Computed values

crystal, theory, distance to the nearest Mo atom (at the easiest hop's saddle) [Å], height above the clean surface's outermost atom (at the easiest hop's saddle) [Å], Bader charge (at the easiest hop's saddle) [e], magnitude of its Hirshfeld spin moment (at the easiest hop's saddle) [μB]
Pt adatom on Mo(100), DFT-PBEsol, 2.47, 1.94, -0.75, 0.00